rev-vdW-DF2//r2SCAN+rVV10 gives the removal of one surface atom as AlCl3(g) on hydroxylated α-Al2O3(1-102), with 4.1 terminal OH and 4.1 bridging OH per nm², after replacing 8.2 OH per nm² by Cl (1.22 nm² surface cell) (remark: not checked against measurements; a rebuilt layer, which a real surface needn't reach; an upper bound; the starting surface has a lower form) a removal energy at the easiest site found, with any ligands taken from the surface of 3.46 eV.